Computed values

Q: What does r²SCAN give for LaNbO8ScTa (space group P2)?
A: The mean distance from the Sc site to its 8 nearest neighbours is 2.398 Å.